First-principles data

At the r²SCAN with HSE06 band edges level, TiAl on AlAs(110) (remark: this method failed a lab check: a barrier's change between two contacts on one III–V crystal; this method failed a lab check: a barrier's change between two nitrides or other such compounds on Si or Ge) shows an electron Schottky barrier of 0.57 eV and a hole Schottky barrier of 1.42 eV. At the r²SCAN with HSE06 band edges level, PdPb2/c-BN(001) (remark: this method failed its lab check) shows an electron Schottky barrier of 3.05 eV and a hole Schottky barrier of 2.73 eV. At the r²SCAN with HSE06 band edges level, NbB on InAlP2(001) (remark: this method failed its lab check) shows an electron Schottky barrier of 1.10 eV and a hole Schottky barrier of 1.14 eV. According to r²SCAN with HSE06 band edges, LaIr2/ZnO(10-10) (remark: this method failed its lab check) has an electron Schottky barrier of -0.13 eV and a hole Schottky barrier of 2.63 eV.